Task: estimate the PET-MAD-S 1.6 (machine-learned potential) result for BaMgF2Cl2 in Cm.
Answer: formation energy -3.27 eV per atom

Task: estimate the DFT (LDA) result for Si5GeN8 in Pm ((001)-plane biaxial strain: -1.5%).
Answer: hole mass (harmonic mean over directions) 1.095 m_e

Q: What does MACE-MPA-0 (machine-learned potential) give for KYCr2O6 in P-6m2 (remark: without LO-TO splitting)?
A: The highest zone-center phonon is 699 cm⁻¹.

Q: What does DFT-PBE give for InAlO3 in R3c ((10-10)-plane biaxial strain: +1%)?
A: The lattice constant c is 13.65 Å, the density is 5.897 g/cm³, the mean distance to the nearest neighbour is 1.955 Å, the shortest distance from O to its first shell of neighbours is 1.907 Å, the longest distance from O to its first shell of neighbours is 2.309 Å and the strain normal to the (10-10) plane is -0.639 %.